## Ga3P2As (I-4m2)
PBE results
E_form: -0.39 eV/atom

## Sc3Zr2N3O4 (Immm)
SevenNet-l3i5 (machine-learned potential) results
E_form: -2.04 eV/atom

## Ag3NiAl4 (R3)
PET-OMat-S (machine-learned potential) results
E_form: -0.15 eV/atom

## KNi2ZnF7 (Imma)
PBE+U results
E_form: -2.50 eV/atom

## CdSi2 (R-3m)
MACE-MPA-0 (machine-learned potential) results
E_form: 0.28 eV/atom

## Pb2ZrHfO6 (I4mm)
PBE results
remark: doubtful: it includes the strain energy of another functional's geometry
E_form: -2.54 eV/atom

## La2FeCu6Cd3 (P2/m)
PBE results
E_form: -0.10 eV/atom

## TiNbSe4 (Cmmm)
MACE-MPA-0 (machine-learned potential) results
E_form: -0.81 eV/atom